DFT results

DFT-r2SCAN gives H8O8PtSr2 [P21/c] a calculated energy gap of 3.09 eV.

DFT-HSE06 gives LiO3SrTl [P21/m] a calculated energy gap of 2.48 eV.

DFT-HSE06 gives C20H20N10NiO2S4 [P-1] a calculated energy gap of 3.00 eV.

DFT-HSE06 predicts that CaFeNbO7Zr [Cc] has a calculated energy gap of 3.74 eV.

DFT-HSE06 predicts that B2CeClO4 [P-1] has a calculated energy gap of 4.60 eV.

DFT-HSE06 gives Li3CaFeN3 [R-3] a calculated energy gap of 0.00 eV.

DFT-HSE06 gives MgSi [P-1] a calculated energy gap of 0.00 eV.

DFT-r2SCAN gives Mg4Sc5 [I4/mmm] a calculated energy gap of 0.00 eV.

Experimentally, CaI2 (P-3m1) has a band gap of 6.0 eV. DFT-HSE06 gives calcium iodide [P-3m1] a calculated energy gap of 4.55 eV.

DFT-HSE06 gives Cs4S4Sn [P42/nmc] a calculated energy gap of 3.51 eV.

DFT-HSE06 gives Bi5In2O12 [C2/m] a calculated energy gap of 0.00 eV.

DFT-HSE06 gives GaO3Sc [P63/mmc] a calculated energy gap of 4.71 eV.

DFT-HSE06 predicts that AsCuPtSe2 [Cmc21] has a calculated energy gap of 0.00 eV.

DFT-HSE06 predicts that As4Hf3Rh4 [Pm] has a calculated energy gap of 0.00 eV.

DFT-HSE06 predicts that ordered SrHf0.25Ti0.75O3 [Cmmm] has a calculated energy gap of 3.40 eV.

r2SCAN+U gives F8NpSrTl2 [Pmmm] a calculated energy gap of 2.18 eV.